Simulation summary

B4 MgSe, Bi_Se, site fraction 1/36 by r²SCAN+rVV10 -> net spin magnetization integrated over the cell 1 μ_B, maximum local spin moment 0.323 μ_B
As4 Au3 Ba2 Cu1 in #21, Li_Au (5-fold site), site fraction 1/9 by PET-OMAD-S (machine-learned potential) -> ΔE_sub -0.5 eV
Mg1 N4 Nb2 Sc1 in #10, V_Sc[0], 32-atom simulation cell by r²SCAN -> density of states N(E) averaged over approximately E_F ± 0.4 eV 0.305 states/eV per atom
PtAu3 in P-6m2, (11-20) surface, 4.2 Å film by r²SCAN (remark: doubtful) -> density of states N(E) averaged over approximately E_F ± 0.2 eV 0.591 states/eV per atom
MgYAl4 in P-3m1 by AM05 -> density of states N(E) averaged over approximately E_F ± 0.4 eV 0.465 states/eV per atom
Al1 Rh6 V1 in #123, Au_Rh (site 2 of 2), site fraction 1/24 by AM05 -> density of states N(E) averaged over approximately E_F ± 0.4 eV 0.836 states/eV per atom
Ba1 P2 Rh1 Ti1 in #119 by HSE (remark: doubtful: it includes the strain energy of another functional's geometry) -> formation enthalpy -1.2 eV/atom
RhCo2Pt in P4/mmm, neutral Rh vacancy, 32-atom cell by r²SCAN -> density of states N(E) averaged over approximately E_F ± 0.4 eV 0.862 states/eV per atom, spin polarization around the Fermi energy -60.50 %, net spin magnetization integrated over the cell 43.81 μ_B, maximum local spin moment 2.256 μ_B
Fe3 Li1 O12 Sr4 in #229, V_Sr[0], 40-atom simulation cell by GGA-PBEsol (remark: doubtful) -> spin polarization around the Fermi energy 13.69 %
Ru1 Sb2 Y1(100) in #129, 13.0 Å thin film by GGA-PBEsol -> density of states N(E) averaged over approximately E_F ± 0.2 eV 0.571 states/eV per atom
Ru4Al3Ge3 in Cmmm by PET-OMat-S (machine-learned potential) -> V/N 14 Å³ per atom
Hf1 N3 Ti2 in #2, H_i[0], 24-atom simulation cell by HSE -> density of states N(E) averaged over approximately E_F ± 0.4 eV 0.310 states/eV per atom
O8 Si3 Ti1 in #71 by QSGW -> computed E_g 5.1 eV
Ba1 Br1 H1 O1(010) in #62, 4.3 Å thin film by HLE17 -> electron affinity (EA) 2.3 eV
ScRuIn in I4mm, (110) surface, 4.7 Å film by r²SCAN -> WF 4.1 eV
Co2 Cu1 Pt2(010) in #44, 3.6 Å thin film by GAM -> WF 4.6 eV